Relaxed structures from a DFT study of these cases:
- C on O's site with added H near the interface of amorphous SiO2 on amorphous InGaZnO4
- C on O's site near the interface of amorphous SiO2 on amorphous InGaZnO4

They can include metastable forms and reference structures, such as a clean host or a free molecule. Learned potentials proposed many of the starting structures, and made any amorphous part.

A periodic cell (CGa20In20O149Si35Zn20, charge +4), relaxed in r2SCAN:
245
Lattice="11 0 0 0 11 0 0 0 26.3236" pbc="T T T"
O 6.839 4.532 0.038
O 4.665 10.263 0.034
O 7.5 9.899 0.129
Si 9.172 10.111 0.139
O 6.626 1.878 0.435
O 4.58 3.744 0.518
Zn 0.365 5.755 0.545
O 1.465 7.462 0.454
Zn 8.766 2.196 0.598
Ga 6.196 0.131 0.709
O 2.179 2.442 0.666
O 1.972 10.333 0.727
O 9.499 0.509 0.796
In 5.303 5.779 0.842
O 9.431 6.063 0.935
O 9.848 8.975 1.142
O 6.312 7.629 1.3
Ga 0.689 8.737 1.634
In 8.377 7.537 1.777
Zn 3.03 3.805 1.889
In 1.959 0.949 2.106
O 1.067 4.662 2.11
O 9.038 3.309 2.185
Zn 5.14 8.908 2.508
O 6.084 10.693 2.499
O 3.254 8.256 2.606
O 4.426 5.279 2.691
Ga 10.723 3.546 2.829
O 0.174 7.435 3.019
O 0.366 1.861 3.082
O 0.844 10.029 3.068
O 6.07 2.712 3.315
O 3.427 10.951 3.28
Zn 7.93 2.422 3.402
O 3.128 2.558 3.419
O 8.171 8.518 3.595
Zn 0.944 5.806 3.734
Zn 3.922 6.841 3.743
Ga 2.507 9.469 3.748
Ga 5.658 4.422 3.814
Zn 7.511 10.296 3.822
In 4.973 1.085 3.967
O 7.122 5.535 3.95
In 10.692 0.408 4.356
O 8.611 0.892 4.382
O 5.278 8.116 4.434
O 10.538 4.409 4.544
In 10.019 8.103 4.602
O 2.514 6.12 4.87
Zn 6.957 7.334 4.957
Ga 2.544 2.277 5.134
In 8.593 4.867 5.318
O 6.219 10.822 5.279
O 1.407 0.88 5.499
O 4.864 4.534 5.497
O 2.534 9.084 5.551
O 10.21 9.871 5.604
O 7.405 3.154 5.812
O 8.694 6.923 5.789
O 4.159 1.682 5.888
Zn 5.088 9.268 6.033
O 0.215 7.166 6.111
Ga 1.98 7.446 6.141
In 7.573 1.081 6.322
O 1.996 3.658 6.258
Ga 3.28 5.013 6.346
Zn 0.065 3.705 6.604
Ga 5.794 3.62 6.86
In 2.065 10.661 7.029
O 6.324 8.052 7.077
O 9.506 4.915 7.34
O 2.953 6.538 7.392
C 10.142 2.168 7.517
Ga 9.982 6.75 7.458
Zn 10.233 9.678 7.493
O 4.186 10.156 7.537
Ga 4.471 0.99 7.662
O 8.29 10.67 7.702
O 10.66 1.072 7.849
O 6.098 1.886 7.765
O 6.66 5.037 7.773
O 4.104 4.033 7.937
Ga 7.55 8.981 8.052
O 9.005 2.426 8.201
O 1.027 9.384 8.228
O 2.696 1.324 8.279
O 9.195 8.197 8.307
Zn 5.769 6.732 8.438
Ga 2.522 3.145 8.531
Ga 8.109 4.178 8.586
O 0.82 3.715 8.724
O 0.309 6.491 8.847
Zn 9.159 0.667 9.284
In 2.28 6.96 9.388
O 4.301 7.655 9.462
O 4.83 0.636 9.717
Ga 10.854 4.924 9.68
Zn 4.992 4.314 9.826
O 6.833 9.128 9.755
O 6.84 3.356 9.892
In 4.719 9.576 9.86
Ga 6.331 1.579 10.002
O 9.005 5.006 9.992
Zn 0.95 9.624 10.15
O 3.339 3.082 10.29
O 6.214 6.092 10.453
O 3.457 5.623 10.591
O 10.272 10.567 10.603
O 7.808 0.696 10.662
O 2.801 10.119 10.838
In 3.012 1.152 10.92
O 1.418 7.995 11.116
In 8.369 9.504 11.133
Ga 7.901 5.908 11.231
O 9.792 2.574 11.403
O 0.602 5.056 11.362
Ga 4.728 6.761 11.385
Zn 2.425 4.267 11.529
O 8.88 7.396 11.699
Ga 10.601 0.986 11.9
O 5.846 2.081 11.908
O 1.268 1.731 11.959
In 7.855 2.748 11.983
O 4.789 8.535 12.054
In 0.234 6.911 12.447
Zn 10.7 3.876 12.621
O 7.513 4.717 12.603
In 2.721 8.991 12.817
O 3.609 1.153 12.965
O 7.614 9.497 13.047
O 4.546 5.767 13.087
O 9.882 0.014 13.299
Si 5.161 1.498 13.301
O 2.421 4.216 13.468
O 2.197 6.922 13.456
O 10.175 5.54 13.63
Ga 5.754 9.169 13.625
O 5.896 0.11 13.688
Zn 8.546 7.866 13.685
O 10.447 8.427 13.671
O 1.353 10.274 13.723
Si 3.099 5.65 13.937
In 1.962 2.06 14.017
O 8.25 2.095 14.028
In 5.987 4.484 14.045
Zn 7.849 0.184 14.093
O 10.869 2.676 14.112
Si 10.831 9.936 14.124
O 5.244 2.661 14.382
O 6.597 7.66 14.426
O 4.053 9.194 14.544
Si 9.496 2.591 14.99
Si 9.779 5.496 15.212
O 9.092 4.069 15.51
O 3.496 5.645 15.49
O 8.689 6.717 15.458
Si 7.034 6.79 15.748
O 10.327 10.086 15.663
O 6.456 5.321 15.764
O 2.155 2.048 15.976
O 0.09 5.699 16.099
Si 4.017 9.684 16.127
O 9.742 1.594 16.22
O 5.37 10.559 16.258
O 7.874 10.842 16.35
O 2.715 10.537 16.514
Si 9.492 0.057 16.654
O 4.4 3.708 16.994
Si 3.618 5.106 17.034
O 6.657 7.543 17.105
O 4.176 8.445 17.13
Si 6.482 0.186 17.227
Si 2.443 1.023 17.168
O 6.267 1.78 17.354
O 2.111 4.96 17.613
Si 0.6 5.543 17.63
Si 5.241 7.521 17.929
O 3.759 1.426 18.043
Si 4.941 2.534 17.952
O 4.509 6.088 17.969
O 1.189 0.975 18.18
O 0.597 7.039 18.244
O 9.855 10.804 18.182
O 10.575 4.592 18.453
O 6.48 10.507 18.685
Si 10.855 0.77 19.054
O 9.999 2.13 19.267
O 5.353 3.144 19.395
O 5.697 8.086 19.376
O 2.607 8.133 19.613
Si 10.301 3.64 19.741
Si 1.151 7.424 19.706
Si 5.86 9.627 19.902
O 3.101 4.055 20.35
O 4.341 10.008 20.335
O 0.221 0.089 20.456
O 1.304 6.055 20.544
O 0.151 8.447 20.459
O 0.632 3.529 20.636
Si 4.675 3.907 20.638
O 9.11 4.236 20.702
O 5.225 5.42 20.86
Si 3.314 8.88 20.876
Si 1.753 4.592 21.033
O 6.753 9.812 21.222
Si 0.574 9.77 21.309
O 2.148 9.648 21.69
O 4.018 7.718 21.786
O 4.903 3.075 22.006
Si 4.971 6.447 22.082
Si 8.789 4.04 22.275
O 7.489 3.123 22.488
O 6.441 6.987 22.468
O 1.905 4.684 22.633
O 10.782 9.838 22.697
Si 6.716 10.425 22.737
O 6.042 0.891 22.79
Si 6.071 2.483 22.942
O 10.11 3.449 22.995
O 8.851 8.087 23.026
O 8.498 5.449 23.146
O 8.28 10.664 23.122
O 4.331 5.587 23.339
Si 7.781 6.934 23.315
Si 9.407 9.567 23.444
Si 2.888 5.009 23.846
O 5.987 9.443 23.774
O 5.771 2.9 24.494
Si 10.51 3.385 24.561
O 2.935 3.626 24.719
O 2.258 6.247 24.715
O 0.672 2.296 24.819
O 7.428 6.951 24.931
O 2.781 9.017 24.999
O 9.735 9.672 25.026
O 2.914 0.845 25.068
O 10.823 4.867 25.198
O 9.063 3.094 25.295
Si 2.207 2.31 25.36
In 5.975 8.487 25.531
In 8.642 5.218 25.555
Si 2.667 7.511 25.628
Si 3.065 10.403 25.828
Si 5.9 3.196 26.064
O 4.234 7.215 26.075

A periodic cell (CGa20In20O149Si35Zn20, charge +4), relaxed in r2SCAN:
245
Lattice="11 0 0 0 11 0 0 0 26.3236" pbc="T T T"
O 6.832 4.431 0.055
O 7.413 9.847 0.177
Si 9.06 9.904 0.316
O 1.415 7.351 0.416
O 6.641 1.768 0.463
Zn 0.366 5.559 0.524
O 2.233 2.404 0.631
O 4.592 3.626 0.561
O 2.013 10.356 0.581
Zn 8.764 1.933 0.654
Ga 6.09 0.055 0.761
In 5.231 5.686 0.784
O 9.426 5.829 1.008
O 9.65 8.623 1.145
O 9.407 0.198 1.258
O 6.287 7.486 1.31
Ga 0.456 8.374 1.632
In 1.868 0.865 1.941
Zn 3.033 3.732 1.958
O 1.077 4.515 2.058
In 8.231 7.077 2.056
O 9.017 3.06 2.205
Zn 5.192 8.733 2.514
O 5.862 10.608 2.523
O 3.305 8.173 2.567
O 4.401 5.262 2.672
Ga 10.705 3.404 2.787
O 0.76 9.801 2.82
O 0.383 1.699 3.105
O 0.053 7.205 3.058
O 3.171 0.034 3.309
O 5.863 2.684 3.298
In 10.184 0.09 3.549
Zn 7.739 2.463 3.454
O 3.008 2.696 3.639
O 8.12 8.503 3.618
Ga 2.457 9.405 3.578
Zn 0.956 5.629 3.736
O 7.218 5.568 3.738
Ga 5.692 4.452 3.764
Zn 3.913 6.794 3.792
Zn 7.245 10.213 3.876
In 4.733 1.111 4.079
O 8.395 0.814 4.269
O 10.566 4.351 4.38
O 5.307 8.038 4.497
In 9.985 8.065 4.615
O 2.473 6.067 4.877
Zn 6.977 7.287 5.072
In 8.741 4.828 5.244
Ga 2.28 2.455 5.273
O 10.326 9.946 5.328
O 6.082 10.926 5.305
O 2.582 9.036 5.389
O 7.422 3.239 5.522
O 4.909 4.635 5.458
O 8.728 6.833 5.768
O 3.565 1.249 5.933
O 0.522 1.817 6.014
Ga 2.001 7.449 6.104
Zn 5.237 9.274 6.081
O 0.217 7.364 6.209
In 7.647 1.2 6.317
Ga 3.347 5.083 6.413
O 2.063 3.754 6.566
C 0.64 0.727 6.718
Ga 5.878 3.786 6.804
In 2.4 10.48 6.952
O 6.471 8.071 7.108
Zn 10.655 3.189 7.311
O 9.574 4.834 7.283
O 3.078 6.67 7.343
Zn 10.573 9.438 7.268
O 5.971 2.031 7.389
Ga 10.082 6.626 7.52
O 10.8 0.497 7.62
O 4.381 10.169 7.631
O 8.206 10.717 7.643
Ga 4.497 1.049 7.749
O 6.789 5.099 7.734
O 8.846 2.447 7.956
O 4.191 4.144 7.96
Ga 7.706 9.018 8.093
O 9.37 8.217 8.197
O 1.409 9.074 8.217
O 2.779 1.357 8.485
Ga 2.538 3.219 8.498
Zn 5.85 6.767 8.455
Ga 8.104 4.064 8.606
O 0.421 6.273 8.82
O 0.723 3.394 8.948
Zn 9.163 0.826 9.012
In 2.29 7.17 9.302
O 4.405 7.737 9.455
O 5.026 0.712 9.715
Zn 5.019 4.362 9.81
Ga 10.873 4.803 9.8
O 7.021 9.183 9.82
O 6.785 3.363 9.866
O 9.004 5.035 9.946
In 4.886 9.633 9.9
Zn 1.057 9.757 10.044
Ga 6.462 1.612 10.265
O 3.395 3.211 10.299
O 10.392 10.742 10.318
O 3.406 5.777 10.54
O 6.236 6.111 10.453
O 8.046 0.82 10.699
In 3.058 1.24 10.815
O 2.912 10.187 10.81
O 1.395 8.136 11.111
Ga 7.939 5.956 11.211
In 8.546 9.695 11.198
Ga 4.726 6.827 11.328
O 0.651 5.118 11.408
O 9.934 2.802 11.485
Zn 2.52 4.391 11.545
Ga 10.631 1.108 11.65
O 8.95 7.435 11.704
O 1.328 1.702 11.936
O 6.035 2.115 12.05
O 4.827 8.585 12.052
In 8.038 2.869 12.162
In 0.222 6.976 12.394
O 7.505 4.814 12.631
In 2.729 9.048 12.761
O 3.692 1.198 12.89
Zn 0.081 3.923 12.857
O 9.916 10.955 12.945
O 4.483 5.813 13.056
O 7.633 9.541 13.069
Si 5.205 1.532 13.366
O 2.307 4.327 13.464
O 2.178 7.035 13.473
Ga 5.756 9.189 13.633
O 10.268 5.586 13.666
Zn 8.563 7.894 13.667
O 10.491 8.485 13.68
O 5.892 0.126 13.777
O 1.373 10.403 13.755
Si 3.037 5.725 13.935
In 1.914 1.638 14.018
In 5.905 4.559 14.016
Si 10.806 10.032 13.991
O 8.343 2.028 14.113
Zn 7.828 0.173 14.166
O 10.936 2.575 14.222
O 5.268 2.703 14.434
O 6.589 7.686 14.424
O 4.032 9.234 14.534
Si 9.554 2.603 15.078
Si 9.803 5.544 15.217
O 8.695 6.756 15.429
O 9.122 4.106 15.473
O 3.491 5.668 15.483
O 10.219 10.327 15.476
O 6.472 5.334 15.739
Si 7.04 6.806 15.733
O 2.196 1.959 15.953
Si 4.008 9.655 16.136
O 0.064 5.737 16.172
O 5.358 10.53 16.307
O 9.697 1.705 16.399
O 7.861 10.865 16.401
O 2.707 10.485 16.575
Si 9.472 0.13 16.671
O 4.371 3.705 17.002
Si 3.608 5.115 17.026
O 6.671 7.54 17.105
O 4.17 8.389 17.101
Si 2.459 0.989 17.2
Si 6.46 0.19 17.263
O 6.256 1.785 17.349
O 2.107 4.985 17.628
Si 0.584 5.53 17.687
Si 5.25 7.5 17.919
Si 4.936 2.54 17.955
O 4.526 6.065 17.971
O 3.771 1.416 18.064
O 9.929 10.736 18.144
O 1.22 0.969 18.236
O 0.544 7.008 18.347
O 10.595 4.517 18.488
O 6.464 10.529 18.73
Si 10.882 0.698 19.085
O 10.005 2.043 19.326
O 5.38 3.132 19.398
O 5.687 8.083 19.364
O 2.579 8.108 19.679
Si 10.314 3.562 19.773
Si 1.135 7.374 19.797
Si 5.852 9.611 19.921
O 3.119 3.996 20.334
O 4.335 9.984 20.375
O 0.216 10.982 20.482
Si 4.69 3.87 20.648
O 1.326 5.986 20.588
O 0.144 8.355 20.617
O 0.646 3.455 20.667
O 9.126 4.168 20.738
O 5.232 5.385 20.882
Si 3.317 8.852 20.927
Si 1.777 4.515 21.04
O 6.766 9.759 21.233
Si 0.572 9.711 21.41
O 4.066 7.695 21.81
O 2.155 9.607 21.768
O 4.903 3.029 22.019
Si 5.018 6.422 22.1
Si 8.788 3.973 22.305
O 7.468 3.088 22.525
O 6.509 6.931 22.468
O 1.956 4.586 22.635
O 6.042 0.826 22.791
O 10.796 9.821 22.815
Si 6.727 10.361 22.752
Si 6.058 2.417 22.96
O 10.073 3.317 23.033
O 8.538 5.388 23.191
O 8.893 8.05 23.226
O 8.285 10.617 23.155
O 4.369 5.571 23.362
Si 7.809 6.873 23.384
Si 9.419 9.565 23.575
Si 2.92 4.984 23.836
O 6.016 9.355 23.775
O 5.766 2.798 24.525
Si 10.519 3.246 24.583
O 2.988 3.625 24.739
O 2.235 6.217 24.664
O 0.743 2.223 24.796
O 2.761 8.961 24.934
O 3.012 0.841 24.963
O 7.388 6.828 24.978
O 10.79 4.757 25.174
O 9.708 9.806 25.169
Si 2.284 2.276 25.32
O 9.136 2.885 25.4
In 5.974 8.411 25.546
In 8.637 5.076 25.586
Si 2.635 7.474 25.593
Si 3.092 10.377 25.713
Si 5.908 3.088 26.096
O 4.194 7.166 26.061
O 4.673 10.189 26.249

A periodic cell (CGa20In20O149Si35Zn20, charge +6), relaxed in r2SCAN:
245
Lattice="11 0 0 0 11 0 0 0 26.3236" pbc="T T T"
O 6.925 4.456 0.042
O 4.712 10.18 0.035
O 7.623 9.889 0.238
O 1.543 7.382 0.344
Si 9.273 10.145 0.275
O 6.72 1.82 0.414
O 4.661 3.686 0.491
Zn 0.421 5.723 0.477
O 2.152 2.401 0.603
O 1.994 10.246 0.586
Ga 6.239 0.091 0.709
Zn 8.811 2.084 0.68
In 5.386 5.747 0.777
O 9.488 5.995 0.997
O 9.995 8.869 1.017
O 9.572 0.403 1.276
O 6.316 7.63 1.267
Ga 0.869 8.735 1.477
In 8.389 7.562 1.66
Zn 3.093 3.789 1.754
In 2.055 0.898 1.984
O 1.104 4.617 2.079
O 9.146 3.033 2.345
Zn 4.984 9.014 2.373
O 3.153 8.224 2.526
O 6.045 10.701 2.481
O 4.379 5.304 2.589
Ga 10.76 3.589 2.895
O 0.889 10.218 2.856
O 0.393 7.644 3.044
O 3.506 10.806 3.022
O 3.188 2.512 3.261
O 5.922 2.666 3.295
Zn 7.779 2.502 3.547
Zn 1.042 5.926 3.548
O 8.27 8.623 3.477
O 0.596 1.986 3.602
In 10.289 0.292 3.684
Ga 5.58 4.412 3.708
Zn 3.96 6.879 3.674
Ga 2.446 9.466 3.675
O 7.03 5.561 3.835
Zn 7.313 10.258 3.869
In 4.797 1.051 4.013
O 8.451 0.847 4.367
O 10.488 4.645 4.424
O 5.273 8.191 4.368
In 10.058 8.168 4.57
Ga 2.122 2.372 4.75
O 2.527 6.166 4.803
Zn 6.961 7.4 4.754
In 8.503 4.988 5.26
O 6.103 10.912 5.318
O 4.749 4.473 5.385
O 10.552 10.037 5.376
O 2.992 0.967 5.524
O 2.559 9.079 5.456
O 7.389 3.235 5.567
O 8.645 7.027 5.676
O 1.92 3.691 6.035
O 0.195 7.206 6.094
Ga 1.963 7.472 6.075
Zn 5.165 9.262 6.061
Zn 0.039 4.059 6.277
Ga 3.211 5.029 6.269
In 7.632 1.203 6.391
Ga 5.798 3.709 6.685
O 10.91 2.076 6.84
In 2.204 10.62 6.905
O 6.36 8.057 7.122
O 5.697 1.935 7.159
O 9.524 4.875 7.191
O 2.922 6.571 7.332
Zn 10.252 9.736 7.291
Ga 10.019 6.68 7.446
O 4.244 10.086 7.623
O 8.414 10.602 7.603
O 6.622 5.015 7.706
Ga 4.516 0.866 7.946
O 3.916 4.102 7.875
C 0.087 2.106 8.077
O 8.409 2.293 8.09
Ga 7.646 8.937 8.064
O 1.019 9.467 8.089
O 9.315 8.169 8.241
O 2.716 1.252 8.29
Ga 2.553 3.055 8.498
Zn 5.803 6.733 8.458
O 0.626 3.299 8.605
Ga 7.855 3.932 8.636
O 0.386 6.105 8.704
O 10.915 1.181 8.885
Zn 8.957 0.781 9.204
In 2.278 6.856 9.352
O 4.292 7.598 9.484
Ga 10.682 4.74 9.695
O 4.918 0.614 9.807
O 6.454 3.285 9.805
Zn 4.837 4.305 9.769
O 6.909 9.173 9.758
O 8.856 4.856 9.919
In 4.772 9.492 9.957
Zn 0.898 9.568 10.04
O 3.172 2.997 10.275
Ga 6.329 1.576 10.415
O 6.239 6.127 10.441
O 3.47 5.537 10.563
O 10.227 10.417 10.641
O 7.878 0.717 10.829
O 2.791 10.037 10.854
In 2.932 1.073 10.976
O 1.332 7.896 10.956
In 8.418 9.45 11.193
O 0.569 4.933 11.271
Ga 7.868 5.814 11.254
Ga 4.731 6.708 11.386
O 9.831 2.601 11.509
Zn 2.442 4.236 11.575
O 8.918 7.271 11.699
Ga 10.518 0.9 11.812
O 1.216 1.559 12.035
O 5.919 2.131 12.145
O 4.803 8.498 12.065
In 7.994 2.73 12.34
In 0.189 6.853 12.362
O 7.417 4.684 12.654
Zn 10.996 3.783 12.793
In 2.735 8.982 12.857
O 3.635 1.051 12.983
O 4.47 5.731 13.065
O 7.633 9.408 13.096
O 9.869 10.98 13.311
O 2.163 6.978 13.42
Si 5.151 1.431 13.453
O 2.254 4.295 13.457
O 10.258 5.463 13.642
O 10.479 8.4 13.621
O 5.934 0.046 13.736
Zn 8.564 7.769 13.687
Ga 5.774 9.094 13.668
O 1.351 10.281 13.828
Si 3.016 5.668 13.933
In 1.825 1.506 14.126
In 5.827 4.442 14.109
Si 10.793 9.895 14.142
Zn 7.875 0.075 14.226
O 10.912 2.531 14.231
O 8.276 2.002 14.271
O 6.564 7.548 14.417
O 5.177 2.587 14.534
O 4.063 9.176 14.57
Si 9.574 2.526 15.158
Si 9.847 5.469 15.225
O 8.71 6.664 15.406
O 3.508 5.622 15.466
O 9.207 4.036 15.587
Si 7.055 6.706 15.741
O 10.305 10.034 15.681
O 6.519 5.222 15.775
O 2.202 1.963 16.004
O 0.125 5.765 16.127
Si 4.056 9.643 16.173
O 5.412 10.518 16.289
O 9.825 1.537 16.387
O 7.915 10.803 16.415
O 2.758 10.493 16.572
Si 9.533 10.988 16.751
O 4.398 3.681 16.991
Si 3.632 5.088 17.032
O 6.704 7.479 17.091
O 4.224 8.393 17.149
Si 2.491 0.981 17.243
Si 6.51 0.165 17.27
O 6.298 1.759 17.357
O 2.131 4.975 17.616
Si 0.619 5.551 17.66
Si 5.299 7.47 17.937
Si 4.981 2.531 17.957
O 4.557 6.043 17.96
O 3.81 1.412 18.091
O 1.242 0.925 18.254
O 0.6 7.023 18.326
O 9.928 10.71 18.265
O 10.616 4.543 18.44
O 6.519 10.493 18.725
Si 10.905 0.72 19.13
O 10.037 2.08 19.314
O 5.432 3.17 19.376
O 5.766 8.043 19.375
Si 10.373 3.599 19.742
O 2.644 8.062 19.686
Si 1.166 7.394 19.788
Si 5.91 9.579 19.92
O 3.208 4.172 20.287
O 4.39 9.954 20.346
O 0.278 0.068 20.545
O 0.74 3.471 20.586
Si 4.766 3.948 20.615
O 1.282 6.024 20.63
O 0.196 8.433 20.557
O 9.216 4.245 20.72
O 5.397 5.426 20.893
Si 3.377 8.83 20.919
Si 1.827 4.561 21.005
O 6.802 9.735 21.247
Si 0.652 9.752 21.395
O 4.127 7.692 21.831
O 2.23 9.61 21.751
O 4.925 3.085 21.982
Si 5.102 6.435 22.117
Si 8.85 4.07 22.278
O 7.502 3.228 22.49
O 2.019 4.543 22.603
O 6.544 7.018 22.583
O 6.131 0.915 22.68
Si 6.813 10.452 22.709
O 10.906 9.832 22.815
Si 6.114 2.497 22.894
O 10.114 3.389 23.022
O 8.384 10.726 23.035
O 8.634 5.489 23.186
O 4.441 5.533 23.342
O 8.942 8.174 23.316
Si 7.898 6.959 23.42
Si 9.503 9.703 23.543
Si 2.994 4.926 23.795
O 6.119 9.558 23.853
O 5.827 2.834 24.475
Si 10.562 3.279 24.561
O 2.316 6.164 24.627
O 0.75 2.205 24.731
O 3.025 3.565 24.713
O 2.88 8.94 24.895
O 3.017 0.793 25.039
O 7.498 6.892 25.033
O 9.814 10.126 25.098
O 10.867 4.769 25.202
Si 2.273 2.245 25.285
O 9.172 2.95 25.388
Si 2.747 7.428 25.516
In 6.03 8.45 25.5
In 8.727 5.13 25.579
Si 3.14 10.319 25.73
Si 5.978 3.132 26.035
O 4.303 7.147 25.99

A periodic cell (CGa20In20O149Si35Zn20, charge +6), relaxed in r2SCAN:
245
Lattice="11 0 0 0 11 0 0 0 26.3236" pbc="T T T"
O 4.668 10.171 0.02
O 6.891 4.45 0.076
O 7.548 9.89 0.225
Si 9.198 10.09 0.283
O 6.661 1.805 0.435
O 1.508 7.378 0.37
O 4.619 3.689 0.516
Zn 0.418 5.69 0.475
O 2.16 2.361 0.608
O 1.955 10.231 0.587
Ga 6.161 0.078 0.737
Zn 8.755 2.045 0.675
In 5.339 5.737 0.822
O 9.477 5.936 1.022
O 9.91 8.816 1.039
O 9.512 0.351 1.281
O 6.305 7.601 1.294
Ga 0.788 8.715 1.479
In 8.363 7.463 1.734
Zn 3.049 3.777 1.784
In 1.985 0.878 1.997
O 1.113 4.591 2.036
O 9.108 2.957 2.346
Zn 5.013 8.917 2.421
O 5.959 10.648 2.499
O 4.373 5.293 2.642
O 3.198 8.192 2.569
Ga 10.721 3.589 2.844
O 0.829 10.163 2.833
O 0.408 7.629 3.078
O 3.39 10.829 3.104
O 3.144 2.563 3.339
O 5.876 2.627 3.33
O 0.562 1.932 3.496
Zn 7.731 2.45 3.543
O 8.231 8.563 3.517
In 10.196 0.24 3.581
Zn 1.006 5.872 3.576
Ga 5.564 4.38 3.749
Ga 2.385 9.408 3.671
Zn 3.926 6.841 3.762
O 7.053 5.48 3.867
Zn 7.234 10.195 3.881
In 4.695 1.062 4.062
O 8.373 0.774 4.337
O 10.477 4.734 4.265
O 5.295 8.116 4.445
In 10.037 8.094 4.597
Ga 1.994 2.413 4.756
Zn 6.97 7.291 4.807
O 2.483 6.122 4.855
In 8.63 4.882 5.215
O 10.472 10.012 5.336
O 6.023 10.903 5.331
O 4.716 4.422 5.426
O 2.528 9.034 5.461
O 2.89 1.048 5.614
O 7.374 3.195 5.607
O 8.642 6.941 5.721
O 10.308 2.269 5.899
O 1.738 3.698 6.082
Ga 1.929 7.435 6.13
Zn 5.195 9.214 6.099
O 0.145 7.226 6.22
Ga 3.156 4.928 6.313
In 7.56 1.137 6.377
Ga 5.803 3.676 6.705
C 10.592 1.62 6.819
In 2.272 10.576 6.933
Zn 0.295 4.332 7.205
O 9.396 4.827 7.239
O 6.383 8.069 7.228
Zn 10.294 9.55 7.233
O 5.743 1.916 7.281
O 2.904 6.497 7.361
O 0.03 0.896 7.621
Ga 9.942 6.625 7.561
O 4.29 10.073 7.65
O 8.418 10.586 7.597
O 6.559 4.952 7.803
O 3.849 3.975 7.895
Ga 4.526 0.853 8.02
O 8.597 2.263 8.035
O 1.092 9.338 8.033
Ga 7.665 8.959 8.16
O 9.322 8.155 8.327
O 2.741 1.148 8.47
Zn 5.791 6.707 8.475
Ga 8.008 3.954 8.567
Ga 2.502 2.97 8.681
O 0.346 5.844 8.693
O 0.708 3.246 8.846
Zn 9.011 0.797 9.174
In 2.225 6.724 9.353
O 4.274 7.581 9.511
Zn 4.95 4.261 9.687
O 6.635 3.265 9.832
O 5 0.555 9.864
O 8.92 4.911 9.929
O 7.001 9.267 9.866
Zn 0.985 9.592 9.948
Ga 10.711 4.317 10.024
In 4.841 9.446 9.978
O 10.343 10.704 10.293
Ga 6.36 1.581 10.449
O 3.397 2.957 10.364
O 6.284 6.167 10.445
O 3.536 5.497 10.549
O 1.266 7.896 10.818
O 7.961 0.809 10.883
O 2.817 10.006 10.905
In 3.05 1.034 10.991
O 9.944 2.72 11.124
Ga 7.936 5.901 11.203
In 8.549 9.658 11.267
O 0.686 4.981 11.426
Ga 4.752 6.712 11.361
Ga 10.682 1.084 11.603
Zn 2.571 4.195 11.6
O 8.959 7.374 11.7
O 1.347 1.68 11.995
In 8.142 2.812 12.132
O 4.853 8.513 12.076
O 5.978 2.189 12.165
In 0.167 6.944 12.267
O 7.552 4.728 12.616
In 2.797 9.025 12.881
O 9.959 10.971 12.918
O 3.688 1.086 13.019
O 4.55 5.763 13.079
Zn 0.393 4.111 13.2
O 7.701 9.496 13.153
O 2.228 7.024 13.345
Si 5.206 1.492 13.461
O 2.368 4.353 13.517
O 10.525 8.472 13.584
O 5.94 0.08 13.74
O 10.306 5.649 13.701
Zn 8.597 7.824 13.687
Ga 5.811 9.136 13.654
O 1.38 10.359 13.791
Si 3.107 5.767 13.942
In 5.974 4.445 14.038
Si 10.796 10.007 13.969
In 1.88 1.5 14.112
O 8.353 2.023 14.09
O 10.918 2.55 14.131
Zn 7.835 0.152 14.25
O 6.59 7.59 14.376
O 5.243 2.639 14.554
O 4.096 9.211 14.585
Si 9.568 2.601 15.052
Si 9.821 5.571 15.255
O 9.169 4.108 15.45
O 10.181 10.278 15.444
O 3.49 5.776 15.499
O 8.698 6.76 15.454
O 6.51 5.284 15.744
Si 7.029 6.773 15.729
O 2.141 2.056 15.986
O 0.093 5.762 16.182
Si 4.051 9.718 16.174
O 9.767 1.686 16.346
O 5.399 10.597 16.302
O 7.884 10.908 16.414
O 2.746 10.595 16.503
Si 9.505 0.123 16.667
O 4.398 3.769 16.975
Si 3.622 5.17 17.034
O 6.64 7.566 17.054
Si 2.479 1.069 17.214
O 4.176 8.498 17.194
Si 6.485 0.247 17.291
O 6.295 1.844 17.361
O 2.127 5.006 17.626
Si 0.608 5.555 17.707
Si 4.972 2.617 17.944
Si 5.263 7.551 17.943
O 3.805 1.49 18.047
O 4.531 6.123 17.977
O 9.983 10.75 18.132
O 1.258 0.999 18.253
O 0.573 7.029 18.364
O 10.612 4.533 18.472
O 6.482 10.57 18.744
Si 10.909 0.732 19.088
O 10.014 2.069 19.305
O 5.408 3.227 19.376
O 5.765 8.104 19.373
O 2.614 8.066 19.724
Si 10.347 3.582 19.765
Si 1.142 7.387 19.829
Si 5.88 9.636 19.934
O 3.166 4.146 20.309
O 4.352 9.98 20.358
O 0.249 0.031 20.483
O 0.704 3.447 20.624
Si 4.73 3.966 20.634
O 1.255 6.002 20.644
O 0.164 8.409 20.609
O 9.181 4.221 20.73
O 5.331 5.454 20.904
Si 3.347 8.854 20.946
Si 1.792 4.541 21.036
O 6.773 9.783 21.257
Si 0.613 9.757 21.401
O 2.191 9.635 21.767
O 4.105 7.725 21.86
O 4.906 3.093 21.991
Si 5.062 6.453 22.142
Si 8.818 4.055 22.293
O 7.473 3.21 22.503
O 1.983 4.544 22.631
O 6.518 7.007 22.594
O 6.074 0.914 22.734
Si 6.763 10.454 22.743
O 10.849 9.884 22.805
Si 6.079 2.5 22.922
O 10.081 3.368 23.031
O 8.329 10.727 23.09
O 8.605 5.478 23.187
O 8.917 8.166 23.291
O 4.4 5.544 23.36
Si 7.875 6.951 23.425
Si 9.46 9.695 23.552
Si 2.966 4.912 23.824
O 6.067 9.518 23.847
O 5.796 2.859 24.497
Si 10.528 3.265 24.573
O 3.007 3.536 24.715
O 2.29 6.132 24.685
O 0.72 2.198 24.753
O 2.839 8.915 24.901
O 2.972 0.764 25.015
O 7.489 6.889 25.039
O 9.777 10.064 25.119
O 10.824 4.762 25.198
Si 2.249 2.219 25.292
O 9.139 2.932 25.399
Si 2.72 7.417 25.548
In 6.009 8.442 25.523
In 8.691 5.114 25.596
Si 3.096 10.302 25.73
O 4.279 7.144 26.021
Si 5.937 3.133 26.064
